Computed values

We ran DD-PBE0 on C16H12O2S9 (space group #2) and found that its calculated smallest direct gap is 2.703 eV.